DFT results

Crystal & Space group & System & Method & Remark & Result \\
\hline
Ti3Au2B4 & P-3m1, No. 164 & (0001)-oriented surface & r2SCAN & - & E_surf 0.91 J/m² \\
scandium oxysulphide & P6_3/mmc, No. 194 & Cr_Sc & r2SCAN, against HSE06's band edges & - & defect donor level below the conduction band edge 2.95 eV; acceptor level above the VBM 2.30 eV; min(ET − EV, EC − ET) for the deepest defect level 0.88 eV \\
Mg3VS4 & R-3m, No. 166 & - & r2SCAN+rVV10 & - & D_calc 3.08 g/cc; energy above the convex hull of competing phases 13 meV/atom; cohesive energy Ec 4.43 eV per atom \\
BaNd2In2O7 & P4_2/mnm, No. 136 & - & HSE06 & 4f levels left out & computed minimum direct energy gap 4.06 eV \\
LaRu2Si2 & I4/mmm, No. 139 & - & r2SCAN & - & D_calc 7.38 g/cc; energy above the convex hull of competing phases -106 meV/atom; cohesive energy Ec 6.12 eV per atom; DOS(EF) 0.37 per eV per atom \\
germanium disulphide & P6_3mc, No. 186 & - & vdW-DF-cx & - & computed minimum direct energy gap 0.79 eV \\
LiSrAs & P-6m2, No. 187 & - & r2SCAN & - & computed band gap 1.13 eV \\
Na2CuAs & Cmcm, No. 63 & - & DD-r2SCANH with spin-orbit coupling & - & computed band gap 1.39 eV \\
Zr6Zn7Al13 & Cmmm, No. 65 & (010)-oriented surface & r2SCAN & - & workfunction 4.52 eV \\
Ag2GeS3 & Cc, No. 9 & - & HSEsol & - & magnetization M 0.00 μB per atom \\
CdP2O6N2H6 & P-3 & - & r2SCAN+D4 & - & ΔHf -1.38 eV per atom \\
A15 Zr3Au & Pm-3n & (221) surface & r2SCAN & - & workfunction 3.50 eV \\